DFT results

[r2SCAN] Al2Ca6FN in Fm-3m: site-projected magnetic moment of Al = 0.12 μB